formula	space group	case	functional	remark	result
SnCd3Se3Te	Pmmm, No. 47	-	DFT (LDA)	doubtful: it includes the strain energy of another functional's geometry	ΔHf -0.34 eV/atom
TiSnSSe3	-	sheet	DFT-PBE	-	frequency of the lowest Γ-point optical mode (negative values denote imaginary frequencies) 50.04 cm-1